Si(100)-(2×1), with one H on each dimer atom, then modified (H replaced by I: 5.1 per nm²), recoil ejection of I from the surface, kick along the outward normal to the I atom, which has 1 I-Si bond to the surface and is outermost, 1.18 nm² cell at 0 K, one trajectory after a recoil of 4.136 eV
functional: r²SCAN molecular dynamics
kinetic energy of the I along the normal (at 22.79 fs): 3.38 eV
kinetic energy of the I along the normal (at 44.79 fs): 2.47 eV
kinetic energy of the I along the normal (at 73.39 fs): 1.52 eV
kinetic energy of the I along the normal (at 112.99 fs): 0.75 eV
kinetic energy of the I along the normal (at 165.79 fs): 0.50 eV